DFT results

r²SCAN run on rubidium aluminum selenide (RbAlSe2) (I4/mcm) finished: formation energy = -1.3 eV per atom
DD-PBE0 run on lithium sodium bismuth bromide (LiNa2BiBr6) (R3) finished: calculated band gap = 5.3 eV